Calculated properties

Zn<sub>2</sub>Si<sub>2</sub>As<sub>3</sub>P [C2] by HSEsol, of the electrons alone, at long wavelengths → birefringence 0.020, refractive index 3.158
Mn<sub>6</sub>Ga<sub>2</sub>C [P4/mmm] by r²SCAN → volume 13 Å³ per atom
YbCuW<sub>2</sub>O<sub>8</sub> [P2/c] by r2SCAN+U (remark: the magnetic order is undecided) → magnetic moment 0.1 μB per atom
LiSr<sub>2</sub>ReO<sub>6</sub> [I4/m] by G0W0 from r2SCAN (with r2SCAN's spin-orbit coupling added) → computed least direct gap by G0W0 with spin-orbit coupling 3.79 eV, computed excess of the least direct gap over the band gap by G0W0 with spin-orbit coupling 0.02 eV
LaPtCuSn<sub>2</sub> [P2<sub>1</sub>/m] by Ziman's formula (on r2SCAN's electron-phonon coupling, with PBEsol's spin-orbit correction) → rise of the phonon-limited resistivity with temperature at 300 K in r2SCAN, with any correction for spin-orbit coupling 0.345 % per K
Ga<sub>2</sub>Te<sub>5</sub> [I4/m] by r2SCAN+rVV10 → volume 31 Å³ per atom
Pb<sub>3</sub>GeO<sub>5</sub> [P2<sub>1</sub>] by r2SCAN+rVV10 with the gap of HSE06, with independent particles → film's extinction coefficient k at 193 nm 1.37, film's refractive index n at 193 nm 2.19
La5Sn3 [P63/mcm] by r2SCAN+rVV10 → formation energy -0.8 eV per atom
MgSc<sub>2</sub>O<sub>4</sub> [Fd-3m] by r²SCAN → static dielectric constant 14
perovskite DyVO<sub>3</sub> by r2SCAN+U → shear modulus 95 GPa, Young's modulus 246 GPa
Ba<sub>2</sub>BiNbO<sub>6</sub> [R-3], gap: HSE06, wavelength: 193, period: 100, width: 30, height: 150 by an index that was given by hand (remark: with an index that was given by hand) → wire grid's extinction ratio at 193 nm 28.4 dB, wire grid's transmittance at 193 nm 31 %, film's refractive index n at 193 nm 2.81, film's extinction coefficient k at 193 nm 2.49
HfIrGe [Pnma] by r²SCAN → bulk modulus 211 GPa